| Formula | Symmetry | Functional | ΔH_f [eV/atom] |
|---|---|---|---|
| TlWOCl₄ | C2/m | r²SCAN+U+rVV10 | -1.34 |
| Y₄Fe₄Co₁₂B₃C | P6̄m2 | r2SCAN meta-GGA | -0.21 |